Calculated properties

According to r2SCAN+rVV10, Mo on the Nb site in Nb$_{3}$In in Pm$\bar{3}$n (1 of 24 replaced) has a substitution energy of 0.19 eV.
According to r²SCAN, Br on the O site in Ag$_{3}$NO$_{3}$Se in R3c (1 of 12 replaced) has a substitution energy of 1.16 eV.
According to HSE, Pb on the In site in Ba$_{3}$Pd$_{7}$In$_{2}$ in C2/m (1 of 6 replaced) (remark: doubtful: it includes the strain energy of another functional's geometry) has a substitution energy of 0.58 eV.
At the r2SCAN+D3(BJ)-ATM level, Sc on the Ta site in lanthanum orthotantalate in Cmc2$_{1}$ (1 of 4 replaced) shows a substitution energy of 4.04 eV.